hydrogen-decorated oxygen vacancy close to the a-Al2O3/bixbyite-In2O3(001) interface, 5.2 Å deep in a-Al2O3, measured from interface 1 / r2SCAN (remark: one site in one model; the defect moves or rebonds away from this site; a lower structure may be missing; the passivant doesn't stay bonded at the defect; binding against interstitial H probably comes from the glass's unlike sites, not an attraction; includes a wider rearrangement of the stack; not checked against measurements) / binding energy (positive if bound) relative to interstitial H 4.9 Å into the amorphous Al2O3 (Fermi level at mid-gap of bixbyite In2O3): 0.59 eV
H-decorated V_O near the interface of amorphous Al2O3 on SnO(001), 1.1 Å deep in a-Al2O3, measured from interface 1 / HSE06+D3(BJ) (remark: one site in one model; a nearby site is lower; a lower state of another sort isn't counted; not checked against measurements) / Eb (>0 bound) vs. interstitial H at 4.9 Å in a-Al2O3, EF = E_VBM(SnO): 0.49 eV / binding energy of H relative to an interstitial H 4.9 Å into the amorphous Al2O3, EF at the SnO midgap (positive = bound): 0.49 eV / Eb (>0 bound) vs. interstitial H at 4.9 Å in a-Al2O3, EF = E_CBM(SnO): 0.49 eV